Computed values

V_N near the a-Al2O3/a-Si3N4 interface, at a depth of 1.8 Å in amorphous Si3N4 from interface 2, 3-fold coordinated by Si; DFT-HSE06 (remark: one site in one model; this method missed its lab check; includes rebonding); energy of the vertical 0 → +1 charge transition level measured from the valence band edge of amorphous Si3N4: 1.14 eV; relaxation energy after the vertical transition from charge 0 to +1: 1.71 eV; mass-weighted displacement ΔQ between charge states +1 and 0: 4.7 amu^½ Å